Compound & System & Method & Remark & Cl-Hf separation at the saddle point (bond formed in the reaction) [Å] & Si-F separation at the saddle point (bond formed in the reaction) [Å] & r(Si-Cl) at the TS, bond broken [Å] & r(F-Hf) at the TS, bond broken [Å] & Lower bound on the magnitude of the transition-state imaginary frequency [cm⁻¹] \\
\hline
amorphous form of HfF₄ & ligand transfer F* + SiHCl(CH3)2 → Cl* + SiHF(CH3)2, which hands Cl to a top Hf atom (originally bonded to 6 F), surface unit cell of 1.39 nm² & r²SCAN+rVV10 & one site of one small amorphous model & 2.49 & 2.02 & 2.47 & 2.02 & 165 \\